Simulation summary

HSE06 gives AlB2-type B2Zr a formation energy from the elements of -1.11 eV per atom. In the lab, it shows a formation enthalpy of -76.7 kcal/mol, or -1.11 eV/atom (reference value adopted for thermochemical estimates).
r2SCAN gives SnTe2Zn in R-3m (superlattice with a 1 + 1 repeat) a formation energy from the elements of -0.23 eV per atom.
HSE06 predicts that AsGeMgSb in I212121 (superlattice with a 1 + 1 repeat) has a formation energy from the elements of -0.22 eV per atom.
rev-vdW-DF2 predicts that a sheet of InSb2Te4 has a formation energy from the elements of -0.10 eV per atom.
HSE06 predicts that AgAuF2O4Sr4 in C2/m has a formation energy from the elements of -2.40 eV per atom.
HSE06 predicts that AgPSe in Pnma (remark: doubtful: it includes the strain energy of another functional's geometry) has a formation energy from the elements of -0.10 eV per atom.
LDA predicts that GaHgInS4 in I-4 (superlattice with a 1 + 1 repeat) (remark: doubtful: it includes the strain energy of another functional's geometry) has a formation energy from the elements of -0.60 eV per atom.
r2SCAN+D3(BJ) gives alpha-NbPd3 a formation energy from the elements of -0.45 eV per atom.
PBEsol predicts that GaGeNi4Sr2 in P21/m (superlattice with a 2 + 2 repeat) has a formation energy from the elements of -0.39 eV per atom.
PBEsol predicts that Pt4Ag2InGa in P4/mmm (2 + 2 superlattice) has a formation energy from the elements of -0.31 eV per atom.
LDA gives cubic perovskite AlLaO3 a formation energy from the elements of -3.73 eV per atom. As measured, AlLaO3 (perovskite, R-3c) has a formation enthalpy of -1801.6 kJ/mol (298 K).
AM05 gives BaO4Sr in P-1 (superlattice with a 2 + 2 repeat) a formation energy from the elements of -2.00 eV per atom.
r2SCAN+D3(BJ) gives Pt2S2Se6SnZr in Pm (superlattice with a 2 + 2 repeat) a formation energy from the elements of -0.74 eV per atom.
PBEsol predicts that MgZnPb2Bi4 in P4/mmm (2 + 2 superlattice) has a formation energy from the elements of 0.05 eV per atom.
r2SCAN gives CoCuF4 in P-421m (2 + 2 superlattice) a formation energy from the elements of -2.05 eV per atom.
HSE06 gives Ir2SSeSn2 in Pc (superlattice with a 2 + 2 repeat) a formation energy from the elements of -0.54 eV per atom.
PET-MAD-S 1.6 (machine-learned potential) predicts that HgS2Zn in Cm has a formation energy from the elements of -0.61 eV per atom.
SCAN gives SiTa in Pnma (remark: doubtful: it includes the strain energy of another functional's geometry) a formation energy from the elements of -0.32 eV per atom.
HSE06+D3(BJ) gives 3R-NbSe2 in R3m (remark: doubtful: it includes the strain energy of another functional's geometry) a formation energy from the elements of -0.95 eV per atom.
r2SCAN predicts that CdInZr6 in Pm-3 (superlattice with a 1 + 1 repeat) has a formation energy from the elements of -0.21 eV per atom.
MACE-MPA-0 (machine-learned potential) predicts that AlCu5 in P-62m has a formation energy from the elements of -0.13 eV per atom.
PBEsol predicts that Ag2Cu2GaInSc2 in P-4m2 (superlattice with a 2 + 2 repeat) has a formation energy from the elements of -0.33 eV per atom.
PBEsol gives BaS3Ti in Pm-3m a formation energy from the elements of -1.73 eV per atom.
PBEsol predicts that Co4GaInNb4 in Pmc21 (superlattice with a 2 + 2 repeat) has a formation energy from the elements of -0.22 eV per atom.
rSCAN gives AgGa2HgO4 in P-6m2 (remark: doubtful: it includes the strain energy of another functional's geometry) a formation energy from the elements of -1.39 eV per atom.
PET-OMat-S (machine-learned potential) predicts that VFeNi2 in P4/mmm has a formation energy from the elements of -0.19 eV per atom.
r2SCAN predicts that NiSnSr in C2/m has a formation energy from the elements of -0.49 eV per atom.
r2SCAN gives Fe8HfTiZn2 in P-4m2 (superlattice with a 1 + 1 repeat) (remark: doubtful: it includes the strain energy of another functional's geometry) a formation energy from the elements of -0.03 eV per atom.
TM predicts that CoMo2Ni in Pmm2 (remark: doubtful: it includes the strain energy of another functional's geometry) has a formation energy from the elements of 0.02 eV per atom.
vdW-DF-cx predicts that V2RuPt in Pmmm (1 + 1 superlattice) (remark: doubtful: it includes the strain energy of another functional's geometry) has a formation energy from the elements of -0.36 eV per atom.
SOGGA gives CoPdSi2 in Pmn21 (superlattice with a 2 + 2 repeat) a formation energy from the elements of -0.67 eV per atom.
r2SCAN predicts that AlGa2InO4 in R-3m (superlattice with a 1 + 1 repeat) has a formation energy from the elements of -1.80 eV per atom.